{"formula": "NbIr", "sg": "P21/m", "xc": "r2SCAN", "reflectance (450 nm) [%]": 55, "reflectance (550 nm) [%]": 54, "reflectance (633 nm) [%]": 53, "reflectance (650 nm) [%]": 54}
{"formula": "MnGeOS", "sg": "P4/nmm, tetragonal", "xc": "r2SCAN + SOC", "magnetic anisotropy constant [MJ/m³]": -0.20, "magnetic anisotropy energy [meV per magnetic atom]": -0.082}
{"formula": "CaIn2I4", "sg": "C2/m, monoclinic", "xc": "r2SCAN+rVV10 shifted to the HSE06 gap", "onset of direct absorption at 1 per μm [eV]": 3.04, "calculated onset above band gap [eV]": 0.17, "onset of direct absorption at 10 per μm [eV]": 3.16, "direct absorption at 589 nm [per μm]": 0.00, "efficiency of an ideal solar cell 0.5 μm thick by direct absorption [%]": 3.8}
{"formula": "MgMn3O(PO4)3", "sg": "P21/m", "xc": "r2SCAN+U", "shear modulus [GPa]": 49.4, "Young's modulus [GPa]": 127, "Poisson ratio": 0.29, "density [g/cm³]": 3.66, "hydrostatic bulk modulus [GPa]": 89.2, "universal anisotropy index": 1.7}